First-principles data

1. In₄As₂PSb in I4̄, +1% (001) biaxial strain: GFN1-xTB (tight binding) cell volume per atom 29.2 Å^3/atom
2. hcp silver: r²SCAN electronic DOS in a window of about ±0.2 eV centered on the Fermi energy 0.277 states/eV per atom, mean Fermi velocity ⟨v_F⟩ 13.76 10⁵ m/s
3. InScAl₃N₅ in R3m, ε_[0001] = -1.2%, uniaxial: r²SCAN cell volume per atom 12.1 Å^3/atom
4. CuHg2GaTe3S in Cm, +2.4% biaxial strain in the (001) plane: GGA-PBEsol cell volume per atom 28.4 Å^3/atom